{"formula": "titanium dioxide(B)", "sg": "C2/m", "case": "(100) facet, 11.8 Å thick film", "xc": "PBE", "surface energy per unit area [J/m^2]": 0.68, "experiment": "TiO2 (rutile, P42/mnm): mean surface energy = 2.2 J/m² (calorimetry)"}
{"formula": "θ-alumina", "sg": "C2/m", "case": "(110) facet, 8.6 Å thick film", "xc": "r²SCAN", "remark": "doubtful: it includes the strain energy of another functional's geometry", "surface energy per unit area [J/m^2]": 2.12, "experiment": "Al2O3 (phase not stated): mean surface energy = 0.905 J/m² (face)"}